Calculated properties

When IrIn6Ge2O8 [Fm-3m] is calculated with GGA-PBE (remark: doubtful), the density of states N(E) averaged over approximately EF ± 0.4 eV is 0.123 states/eV per atom.
We ran PBE+D3(BJ) on Hf4S5Te3 [Pm] and found that its formation energy per atom is -1.35 eV per atom.